Computed values

gas-phase reaction AlH3(NEtMe2) + H2O → AlH2(OH)(NEtMe2) + H2
functional: transition-state theory on ωB97M-V//PBE0-D3(BJ)
remark: not checked against measurements; the barrier from the reactants' complex may be much higher
log10 of the effective first-order rate constant in s⁻¹ for 100 Pa of coreactant at 200 °C: -1.7
log10 of the effective first-order rate constant in s⁻¹ for 100 Pa of coreactant at 300 °C: -1.0
log10 of the effective first-order rate constant in s⁻¹ for 100 Pa of coreactant at 400 °C: -0.5

AlN(10-10) surface terminated by one NH<sub>2</sub> per top-layer Al and one H per top-layer N, reaction N-AlEt2* + NH3 → N-AlEt(NH2)* + C2H6 (co-reactant's ligand exchange; following N-H* + AlEt3 → N-AlEt2* + C2H6; the grafted Al is bonded to one N and one NH2 of the surface), surface supercell of 0.93 nm²
functional: transition-state theory on r²SCAN+rVV10
remark: this method missed its lab check on barriers; a higher saddle may lie on the way
log10 k<sub>ads</sub>→TS (k in s⁻¹) at 300 °C: 0.8
log10 k<sub>ads</sub>→TS (k in s⁻¹) at 400 °C: 2.5

CCHCHCHCCHC* + O* → CCHCCHCHCC* + OH* step on the (10-11) surface of Ru
functional: r²SCAN+rVV10//rev-vdW-DF2
remark: the same calculation in rev-vdW-DF2 missed its lab check
activation energy relative to the separately adsorbed reactants: 1.84 eV

reaction cyclo[CH(SiH3)CHCHCHCH]* → cyclo[CH(SiH2)CHCHCHCH]* + H* on Si-terminated hexagonal MoSi2(10-11)
functional: harmonic transition-state theory on RPBE//rev-vdW-DF2
remark: the saddle is mainly another motion than the bond's breaking
base-10 logarithm of the forward reaction rate constant in s⁻¹ at 200 °C: 2.3
base-10 logarithm of the forward reaction rate constant in s⁻¹ at 300 °C: 3.9
base-10 logarithm of the forward reaction rate constant in s⁻¹ at 400 °C: 5.0
log10 of the reverse rate coefficient in s⁻¹ per surface site at 300 °C, for unit coverages of the reacting species: 0.8
log10 of the reaction probability per incident gas molecule at 300 °C: -12.8

single Cl-for-Ti substitution 4.7 Å under the terminating Si plane of C54 TiSi<sub>2</sub>(111), lattice parameters a < b < c, Cl moves off the lattice site on relaxation
functional: RPBE on rescaled rev-vdW-DF2 geometries
remark: the same calculation in rev-vdW-DF2 missed its lab check on pure metals; the clean surface is partly reconstructed
reaction energy for substituting Cl for Ti, consuming HCl(g) and yielding ½ H<sub>2</sub>(g) and Ti(s): 6.12 eV

the aqueous cleavage of the Ti-N bond of Ti(OH)3-NHTi(OH)3 (a cluster model of the oxidised surface of a nitride of Ti) by H2SO4, 3 further explicit waters, etchant at 1 mol/L, its parts already together, a path on which the metal first binds the new group
functional: ωB97M-V/SMD//B3LYP-D4
remark: this method missed its lab check; includes the metal's uptake of water; the metal may hold too few waters; forms with a further bridge, which can be much lower, were left out
E<sub>el</sub>(reactant complex) − E<sub>el</sub>(separated reactants): -136.0 kJ mol⁻¹
electronic energy of the Ti–O bond-forming first transition state with respect to the separated reactants: -123.2 kJ mol⁻¹
electronic energy of INT1 (scissile bond intact, new group other than water bound to the metal) relative to the isolated reactants: -172.3 kJ mol⁻¹
relative electronic energy of TS2 (Ti–O bond forming, separated reactants = 0): -150.7 kJ mol⁻¹
ΔE<sub>el</sub> of INT2 vs. separated reactants (scissile bond intact, new non-aqua ligand on the metal): -172.0 kJ mol⁻¹
relative electronic energy of the product complex (separated reactants set to zero): -212.4 kJ mol⁻¹

amorphous mixed oxide of indium, gallium and zinc in the atomic proportions 3:1:1, O atom (bonded to 2 In and 1 Ga; 3.68 Å from the defect) at interstitial H (charge +1; as a hydroxyl; nearest metals In at 2.5 Å, Ga at 2.6 Å, In at 2.7 Å, In at 2.7 Å and In at 2.8 Å)
functional: LAK on r²SCAN geometries
remark: such values missed their lab check; a learned potential made the glass
¹⁷O C_Q: 4.05 MHz

gas-phase reaction InH3(AsH3) → InH3 + AsH3
functional: a collision-limit estimate on ωB97M-V//PBE0-D3(BJ)
remark: not checked against measurements; at the collision or kT/h limit
log10 k<sub>∞</sub> (s⁻¹), upper bound, 400 °C: 13.1

gaseous Fe(CO)3(NH3), name: amminetricarbonyliron
functional: ωB97M-V//ωB97X-D3(BJ)
Fe 3d character of the orbital vacated on vertical ionization: 57 %
C 2p character of the orbital vacated on vertical ionization: 20 %
O 2p character of the orbital vacated on vertical ionization: 16 %
root-mean-square (RMS) radius of the orbital from which the electron is removed in vertical ionization: 1.6 Å

Si substituting for Ir at the Σ3 (112)[1-10] symmetric tilt grain boundary in IrAl with the CsCl structure, areal solute density 1/0.88 nm⁻²
functional: RPBE
remark: not checked against measurements
E<sub>seg</sub> at the most stable segregation site, relative to a substitutional site in bulk IrAl (negative if bound): -0.99 eV

substitutional H on the Se site in freestanding 2H-WSe<sub>2</sub> monolayer
functional: HSE06 hybrid DFT
remark: the spin is unsure; such sites, shapes and spins missed their lab check
net spin magnetic moment (q = -1): 2 Bohr magnetons

gaseous CuCp(PH3), name: (cyclopentadienyl)(phosphine)copper
functional: ωB97M-V//ωB97X-D3(BJ)
remark: not checked against measurements
IP_vert: 7.40 eV
adiabatic ionisation potential (AIP): 7.18 eV

•Si≡Si_3 centre near the interface of Si(001)/SiO<sub>2</sub>/HfO<sub>2</sub>, 0.4 Å into the Si from interface 1, the upper (001) face of Si against SiO2, total charge +1, reaction: Si-H → bare Si + H in a nearby bond
functional: r2SCAN meta-GGA
remark: one path at one site in one model; the products have a lower arrangement; the same calculation in HSE06 missed its lab check
energy of the final state relative to the neutral passivated site alone and a hole at the valence edge of Si: 1.84 eV

the reaction Rh(CH2CHCHCH2)(Cp)* → Rh(Cp)* + CH2CHCHCH2* on Rh(211)
functional: optB88-vdW//rev-vdW-DF2
remark: the same calculation in rev-vdW-DF2 missed its lab check; DFT didn't follow the whole path
transition-state energy relative to the adsorbed reactant: 0.09 eV
transition-state energy relative to the gas-phase reactant: -3.70 eV

Sn on Ga's site with added H near the interface of amorphous Al2O3 on amorphous InGa3Zn2O8, 6.3 Å into the amorphous InGa3Zn2O8 from interface 1
functional: HISS
remark: one site in one model; includes a wider rearrangement of the stack; its depth differs with its charge; not checked against measurements
energy released on binding a free H atom, with the Fermi level at the valence-band maximum of amorphous InGa<sub>3</sub>Zn<sub>2</sub>O<sub>8</sub>: 6.40 eV
E<sub>b</sub>(H) at E<sub>F</sub> = midgap of a-InGa<sub>3</sub>Zn<sub>2</sub>O<sub>8</sub> (vs. free H atom, E<sub>b</sub> > 0 means bound): 4.50 eV
dissociation energy for release of a free H atom, E<sub>F</sub> = E<sub>CBM</sub> of a-InGa<sub>3</sub>Zn<sub>2</sub>O<sub>8</sub>: 2.59 eV

AlCl3 adsorbed on GaN(0001), with three F for every four top Ga atoms, coverage 0.95 per nm², intact
functional: HSE06-D3//r²SCAN+rVV10
remark: not checked against measurements; partly dissociated, with a bond stretched by over 18%; the slab has an unscreened polarization field; at best metastable, as a reacted form is lower in r2SCAN+rVV10; a bond of the surface opens
adsorption energy relative to ½ Al<sub>2</sub>Cl<sub>6</sub>: -2.98 eV

breakdown of Mo(PF<sub>3</sub>)<sub>2</sub> already adsorbed on molybdenum (110) into Mo(PF<sub>3</sub>)* and PF<sub>3</sub>*
functional: optB88-vdW//rev-vdW-DF2
remark: this method puts whole depositions too far uphill
reaction energy for separately adsorbed reactants and products: 0.37 eV

cubic diindium trioxide, H interstitial, charge +1, C1 symmetry, local vibrational mode: the highest of 4, mainly a stretch of O-H
functional: r2SCAN meta-GGA
fractional contribution of the defect's hydrogen atom to the kinetic energy of the mode: 0.94
squared amplitude of the normalised mass-weighted eigenvector on one O atom at a distance of 0.99 Å from the defect H: 0.06
angle between ⟨111⟩ and the displacement of the defect H atom: 9 deg

gas-phase silylation Ru(EtCp)(dmpd) + SiH4 → Ru(SiH3)(dmpd) + EtCpH, EtCpH: 1-ethylcyclopentadiene, dmpd: 2,4-dimethylpentadienyl
functional: transition-state theory with Eckart tunneling on PW6B95-D3(BJ)//ωB97X-D3(BJ)
remark: not checked against measurements; in ωB97M-V at 300 °C it's limited by the products' separation, so only an upper bound; part of the path wasn't followed, so the barrier may be higher
base-10 logarithm of the limiting high-pressure rate constant k<sub>∞</sub> in cm³ molecule⁻¹ s⁻¹ at 100 °C: -43.2
base-10 logarithm of the limiting high-pressure rate constant k<sub>∞</sub> in cm³ molecule⁻¹ s⁻¹ at 200 °C: -35.3
base-10 logarithm of the limiting high-pressure rate constant k<sub>∞</sub> in cm³ molecule⁻¹ s⁻¹ at 300 °C: -30.1
base-10 logarithm of the limiting high-pressure rate constant k<sub>∞</sub> in cm³ molecule⁻¹ s⁻¹ at 400 °C: -26.5

gas-phase reaction Bi(OiPr)3 → Bi(OH)(OiPr)2 + propene
functional: CCSD(T)//PBE0-D3(BJ)
remark: not checked against measurements
single-step enthalpy barrier at 298 K: 248.0 kJ mol⁻¹

InGaZnO<sub>4</sub> in the amorphous phase, In atom (with a share of the trapped electrons; neighbours O at 2.13, 2.19, 2.20 and 2.51 Å; nearest metal Zn at 2.75 Å; 3.85 Å from the defect) at an O vacancy holding one H (charge -1; as H on metal; the missing O was bonded to 1 Ga and 2 Zn; nearest metals Ga at 1.7 Å, Zn at 1.9 Å, Zn at 2.1 Å, Ga at 3.2 Å and Ga at 3.6 Å)
functional: HSE06 ΔSCF on r²SCAN geometries
remark: not checked against measurements; a learned potential made the glass; it may ionize in a larger cell; metals trap two of the electrons, and in HSE06 such forms are almost never as stable as charge +1; without the cell's charged background, about 0.2 eV higher per unit of positive charge
ΔE<sub>B</sub>(In 3d) with respect to the pristine-film In average: -0.88 eV

H-terminated Si<sub>0.5</sub>Ge<sub>0.5</sub>(100)-(2×1) (one H per dimer atom), O atom (in C5H11O2; bonded to C, and to Si of the surface) of reacted tBuCOOH (turned into C5H11O2 (with H from the slab, on Si)), adsorption density 0.82 nm⁻²
functional: HSE06 ΔSCF on r²SCAN+rVV10 geometries
remark: not checked against measurements; one random arrangement of the alloy; other products may be lower
core-level O 1s binding-energy shift (relative to O bonded to C in gaseous tBuCOOH): -1.65 eV

carborundum (space group P6<sub>3</sub>mc), Si vacancy at the C core of the Frank partial of vacancy type, 4H polytype, b = 1/4[0001], u = ⟨11-20⟩, stacking-fault plane (0001), lowest-energy core model found, linear defect density 1 per 12.3 Å
functional: r2SCAN meta-GGA
remark: a neighbour fills the vacancy at the core or in the bulk
core-centre distance of the minimum-energy site, charge 0: 0.2 Å

amorphous MgSiO3, reaction Mg-O + H2O → Mg-OH + H-O of one molecule with one Mg-O bond, at one 3.04 Å bond picked as typical, with the attacked Mg bonded to 5 O, and the leaving O to 2 Si at angles of 77° and 149° to the bond, in the product
functional: r²SCAN+rVV10
remark: a learned potential made the glass; other bonds change too; the attacked bond doesn't fully break
net charge on the attacked Mg by Bader partitioning: 1.71 e
Bader charge on the leaving O atom: -1.54 e
Bader effective charge of the O atom originating from the molecule: -1.44 e
transferred-H Bader charge: 0.68 e